First-principles data

At the RPBE level, niobium at the Σ13 (510)[001] symmetric tilt boundary of body-centered cubic Mo (one impurity atom per 0.76 nm²) (remark: the same calculation in r2SCAN missed its lab check) shows a segregation energy at the preferred site with respect to the substitutional position in bulk Mo (negative = exothermic) of -0.40 eV.